- surface-bound SiFI on silicon-terminated Mo₅Si₃(110): rev-vdW-DF2 shortest adsorbate-to-substrate Si–Mo bond distance 2.50 angstrom, F–Si bond distance in the adsorbate 1.62 angstrom, Si–I bond distance in the adsorbate 2.51 angstrom